Simulation summary

HISS gives In3Ga2AlSb6 [No. 115] a calculated direct band gap of 0.919 eV.
r2SCAN-L gives ScAlGa [No. 63] an atomic volume of 18.0 Å^3/atom.
HISS predicts that BaCaGa4O8 [No. 44] (at 15 GPa) has a calculated bandgap of 6.22 eV.
r2SCAN+D3(BJ)-ATM gives Sr4InGa5Si2 [Imm2] an atomic volume of 25.3 Å^3/atom.
PET-OMat-S (machine-learned potential) predicts that V3Sb [Pm-3n] (on the lattice of V3Ge) has a softest optical mode frequency at q = 0 (negative if unstable) of 130.4 1/cm.
SOGGA11 predicts that Pb3MgSe4 [No. 166] has an atomic volume of 26.5 Å^3/atom.
WC gives Rh4AgLi [Pmmm] an atomic volume of 13.9 Å^3/atom.
DFT-LDA predicts that VB2 [R-3m] (on the lattice of WB2) has a calculated bandgap of 0.00 eV. Experiment gives unstrained VB2 (P6/mmm) a band gap of 0 eV (a metal, no gap).
SevenNet-0 (machine-learned potential) gives Y5Ga [No. 123] a softest optical mode frequency at q = 0 (negative if unstable) of 29.49 1/cm.
DFT (PBEsol) gives Sc4Ti2MgZnN2 [I4/mmm] a B0 of 120 GPa.
GFN1-xTB (tight binding) gives B4P2AsSb [No. 115] (ε_[001] = -4.5%, uniaxial) a strain energy per atom of 18.75 meV per atom and a σ_uniaxial (tensile > 0) of -9.755 GPa.
PET-MAD-S 1.6 (machine-learned potential) gives Sr3Sc2O5S [P4/mmm] (+2.25% biaxial strain in the (001) plane, other dimensions held) a strain energy per atom of 13.47 meV per atom and a mean in-plane normal stress in the tension-positive convention of 5.626 GPa.
MACE-MPA-0 (machine-learned potential) gives VMo2W3 [No. 123] a VRH shear modulus G of 120.7 GPa, a Hill-averaged Young's modulus of 323.0 GPa, a c11 of 542.8 GPa, a c12 of 222.3 GPa, a c13 of 227.5 GPa and a c33 of 547.2 GPa.
HSE12+SOC predicts that Y2NBi [P4/nmm] (-2% biaxial strain in the (110) plane) has an atomic volume of 22.4 Å^3/atom.
DFT (PBEsol) predicts that Mg5SSe4 [No. 71] (ε_[010] = +1.2%, uniaxial) has a calculated bandgap of 1.76 eV.
r2SCAN meta-GGA predicts that VRuPt2 [P4/mmm] (remark: doubtful) has a softest optical mode frequency at q = 0 (negative if unstable) of 103.1 1/cm.
HSE06 hybrid DFT predicts that LaIrSiP [No. 129] has an electronic density of states near the Fermi level (within about 0.2 eV) of 0.277 states/eV per atom.
DFT (PBEsol) predicts that MgGa2GeN4 [No. 121] (ε_[001] = -1%, uniaxial) has an atomic volume of 11.5 Å^3/atom.
PET-OMat-S+D3(BJ) (machine-learned potential) predicts that K2ThI5Br [No. 8] has an atomic volume of 46.1 Å^3/atom.
HSE06+D3(BJ) gives Pt2Se3Te [No. 156] (ε_[1-100] = +1%, uniaxial) an atomic volume of 20.0 Å^3/atom.
optB88-vdW gives Y2TaNbSi2 [No. 115] an atomic volume of 20.7 Å^3/atom.
r2SCAN meta-GGA gives SrVNiAs2 [No. 119] a c13 of 50.52 GPa, a c33 of 84.62 GPa, a c44 of 24.58 GPa, a maximum atom-resolved spin moment of 1.554 μ_B, a Poisson's ratio (Voigt–Reuss–Hill average) of 0.302 and a speed of sound (longitudinal, polycrystalline) of 4.395 km/s.
LDA (VWN) gives ZnPdCuSn [No. 119] an electronic density of states near the Fermi level (within about 0.2 eV) of 0.298 states/eV per atom and an average Fermi velocity of 7.771 10⁵ m/s.
DFT (PBEsol) gives GaAl2PAs2 [I-4m2] a mean clamped-ion dielectric constant of 10.26, a direction-averaged lattice contribution to the thermal conductivity at room temperature of 28.36 W m-1 K-1, a κph(300 K) perpendicular to the c axis of 31.55 W m-1 K-1, a direction-averaged lattice contribution to the thermal conductivity at room temperature with every element isotopically pure of 28.75 W m-1 K-1 and a n_avg (long-wavelength limit, mean over directions) of 3.203.